First-principles data

2H-WS2 (space group P63/mmc), Ta on W's site next to a vacancy of W, 2H polytype, at the measured lattice, charge -1, atom: W with 6 S at 2.40 to 2.41 Å, 3.2 Å from the defect by r2SCAN ΔSCF (remark: such values missed their lab check, which had only other elements) → core-level W 4f binding-energy shift (relative to the perfect crystal) -0.45 eV, initial-state part of the W 4f shift (relative to the perfect crystal) -0.43 eV, final-state (screening) part of the W 4f shift (relative to the perfect crystal) -0.02 eV
monoclinic HfO2 (space group P21/c), Ba on Hf's site next to W on Hf's site, charge 0, atom: W with 7 O at 1.84 to 2.32 Å, part of the defect by HSE06 ΔSCF on r2SCAN geometries (remark: such values missed their lab check, which had only other elements) → core-level W 4f binding-energy shift (relative to W on Hf's site at charge +2) -0.75 eV
amorphous HfO2 between W(110) electrodes with 6.2 more O per nm², W atom (bonded to 2 O at 2.20 to 2.35 Å, 9 W at 2.66 to 3.27 Å and 1 Al at 2.70 Å; bonded to the added Al; in the electrode's outer plane) at Al on W's site (in the electrode's outer plane) in a stack by LAK ΔSCF on r2SCAN geometries (remark: atoms' shifts narrowly missed their lab check; one small model of the interface; the stack has a lower, rebuilt form) → core-level W 4f binding-energy shift (relative to the same atom without the defect) -0.27 eV
non-crystalline HfO2 on top of a single WS2 monolayer, W atom (bonded to 5 S at 2.37 to 2.42 Å; 2.4 Å from the defect's centre; 3.0 Å into the monolayer WS2 from the other interface) at an S vacancy (charge -1; spin moment 1 μB; 1.5 Å into the monolayer WS2 from the interface) in a stack by HSE06 ΔSCF on HSE06+D3(BJ) geometries (remark: atoms' shifts narrowly missed their lab check; one small model of the interface; the mean of any spin-split line) → core-level W 4f binding-energy shift (relative to the mean line inside the monolayer WS2 without the defect) -0.89 eV
HfZrO4 (space group Pc, No. 7), (Sc_Hf–W_Hf) defect complex, polar orthorhombic phase, Hf and Zr in alternate (001) planes, charge +1, atom: W with 7 O at 1.81 to 2.21 Å, part of the defect by PBEsol ΔSCF on r2SCAN geometries (remark: such values missed their lab check, which had only other elements) → core-level W 4f binding-energy shift (relative to W on Hf's site at charge +2) -0.18 eV